First-principles data

With ωB97M-V/SMD//B3LYP-D4, we obtain for the first transition state in the aqueous cleavage of the B-O bond of [B(OH)3-OH]⁻ by HF (3 further explicit waters, etchant at 1 mol/L, dissociative path; at this point: B-O breaks) a Wiberg bond index of the B–O bond to the leaving group of 0.32, a net atomic charge of the boron centre from intrinsic atomic orbitals of 0.93 e and a partial charge on the leaving oxygen from intrinsic atomic orbital analysis of -0.71 e.
With ωB97M-V/SMD//B3LYP-D4, we obtain for the first transition state in the aqueous cleavage of the B-O bond of B(OH)2-OSi(OH)3 (a cluster model of borosilicate glass) by H2SO4 (3 further explicit waters, etchant at 1 mol/L, its parts already together, associative path; at this point: B-O forms and 2 H transfers) a Wiberg bond index of the B–O bond to the leaving group of 0.91, a net atomic charge of the boron centre from intrinsic atomic orbitals of 0.92 e, a partial charge on the leaving oxygen from intrinsic atomic orbital analysis of -0.86 e and a Wiberg bond index of the forming B–O bond of 0.33.